Simulation summary

GaF3(01-12) at its fivefold site, ligand transfer F* + BCl3 → Cl* + BFCl2, which hands Cl to a top Ga atom (originally bonded to 5 F; already with 2 Cl in place of as many F), 2.01 nm² cell by r2SCAN+rVV10 (remark: other bonds change too) => Cl-Ga separation at the saddle point (bond formed in the reaction) 2.68 Å, B-F separation at the saddle point (bond formed in the reaction) 1.52 Å, B-Cl separation at the saddle point (bond broken in the reaction) 1.93 Å, lower bound on the imaginary-mode wavenumber of the transition state 67 cm-1